At the HSE06 level, Co2ZrCa [P4/mmm] shows a computed band gap of 0.0 eV.

At the PBEsol level, ScGaAlN3 [P3m1] (-0.75% biaxial strain in the (0001) plane) shows an energy relative to the unstrained cell of 2.149 meV/atom and a mean in-plane stress, positive in tension of -4.391 GPa.